DFT results

[r2SCAN] FeCr₃N₂ in P4/nmm: energy of formation = -0.51 eV/atom
[r2SCAN+rVV10] Y₄PoTe₅ in F222: energy of formation = -1.63 eV/atom